DFT results

1. aluminum phosphide [P6_3/mmc, hexagonal]: DFT-PBE N(E) within ~0.2 eV of E_F 0.143 states/eV per atom, energy relative to zinc blende 280.9 meV atom⁻¹